According to HSE06, MnNbF6 (Fm-3m) has an electronic permittivity of 2.10, a refractive index of 1.45, a birefringence of 0.000, a reflectance below the gap of 0.034 and an electronic polarisability of 8.80 Å³ per formula unit.
According to r²SCAN+rVV10, AuIn$_5$Se$_8$ (F$\bar{4}$3m) has a vibrational free energy (50 K) of 22 meV/atom, a vibrational free energy (100 K) of 15 meV/atom, a vibrational free energy (200 K) of -12 meV/atom, a vibrational free energy (298 K) of -50 meV/atom, a vibrational free energy (600 K) of -212 meV/atom and a vibrational free energy (1000 K) of -486 meV/atom.